Simulation summary

At the r2SCAN+rVV10 level, the etch step (*Si)2(*SiF)SiF → the surface without it + SiF2(g) (SiF2 leaving, with its neighbour's F; biaxially strained by +2%) on Si(100)-(2×1), with one F on each dimer atom (1.23 nm² cell) (remark: for the first to leave a perfect terrace; its k-points omit Γ, so the gap may be too wide) shows a position of the slab's highest occupied electronic level after the step and loss of any gaseous product (vacuum level set to zero) of -6.14 eV and a lowest unoccupied eigenvalue of the reacted slab, referenced to the vacuum level, with no gas-phase products present of -5.45 eV.
According to r2SCAN+rVV10, the reaction O-H* + SiH3(NiPr2) → O-SiH3* + HNiPr2 (first ligand exchange) on dried amorphous SiO2, with strained, exposed Si and 1.4 free OH per nm² (calculated in a cell of 1.45 square nanometers) (remark: one patch of a glass that a learned potential made) has an energy of the slab's highest occupied state with respect to vacuum prior to reaction of -8.00 eV, a vacuum-aligned lowest empty level of the slab before the surface reaction of -2.22 eV and a transition-state shift in the cell's outward dipole with respect to the surface before the reaction step of 0.32 e Å.
According to r2SCAN+rVV10, the reaction N-H* + GeF4 → N-GeF3* + HF (first ligand exchange) on β-Si3N4(0001) with 6.0 NH2 and 6.0 NH per nm² (1.50 nm² cell) has an energy of the slab's highest occupied state with respect to vacuum prior to reaction of -4.24 eV, a vacuum-aligned lowest empty level of the slab before the surface reaction of -0.54 eV and a transition-state shift in the cell's outward dipole with respect to the surface before the reaction step of -0.81 e Å.
At the r2SCAN+rVV10 level, the etch step H(g) → H (on the site's neighbour Ge), with the surface's Ge-Ge parted (the first reaction of H• near the Ge-Ge back bond of (*Ge)2GeF2; once the site has reacted with 1 F2) on Ge(111), with one F on each top Ge atom (1.25 nm² cell) (remark: an adsorbed atom starts beneath the surface; its k-points omit Γ, so the gap may be too wide) shows an energy of the highest occupied state of the initial slab, referenced to vacuum of -7.59 eV and a LUMO level of the slab before the etch step (E_vac = 0) of -6.09 eV.